According to LDA, In3AlP3As (space group Pmm2) has a volume of 24 Å³/atom.
At the MACE-MPA-0 (machine-learned potential) level, ScPd4ZnGa2 intermetallic (space group P4/mmm) (remark: doubtful: it relaxed to a cell whose proportions differ from the given one's by over 8%) shows an energy of formation of -0.7 eV/atom.
At the HSE level, CsLiAgCl2I (space group P21) shows a calculated band gap of 4.4 eV.
According to r²SCAN, InAl3P3As (space group Pmm2) (+1.5% (001) biaxial strain) has a longest distance from In to its first shell of neighbours of 2.543 Å and a strain normal to the (001) plane of -1.540 %.
At the GGA-PBEsol level, HfRhCuZn intermetallic (space group I-4m2) shows a lowest optical phonon at the zone centre (negative if imaginary) of 113.6 cm⁻¹, a resistivity from phonons at 300 K (in the basal plane) of 43.29 μΩ cm, a resistivity from phonons at 300 K (along c) of 143.0 μΩ cm, an electron-phonon coupling constant λ of 0.241 and an electrons' mean free path at 300 K of 7.292 nm.
According to GGA-PBEsol, CuSn5 intermetallic (space group Cmmm) has a density of states within about 0.2 eV of the Fermi level of 0.488 states/eV per atom.
At the r²SCAN level, BaO4I2 (space group Ccce) (remark: doubtful) shows a mean electron mass of 1.40 m_e.
At the PET-OMAD-S (machine-learned potential) level, the cesium sodium yttrium chloride CsNa2YCl6 (space group R3) shows a volume of 29 Å³/atom.
According to MN15-L, the scandium zirconium nitride Sc2ZrN3 (space group Immm) (-1.5% strain applied along the [010] axis) has a density of states within about 0.2 eV of the Fermi level of 0.174 states/eV per atom.
At the HSE level, the cesium tin hydride CsSnH (space group Ama2) shows a lattice constant a of 4.823 Å, a lattice constant b of 14.31 Å, a lattice constant c of 6.029 Å, a density of 4.033 g/cm³, a mean distance to the nearest neighbour of 2.167 Å and a shortest distance from H to its first shell of neighbours of 1.798 Å.
At the r²SCAN level, CdHgZn2S4 (space group P-42m) (+3.6% shear strain between [110] and [001]) shows an energy relative to the unstrained cell of 2.942 meV/atom and a shear stress of 1.169 GPa.
At the GGA-PBEsol level, Hf2PbSiO8 (space group Cmm2) shows a volume of 12 Å³/atom.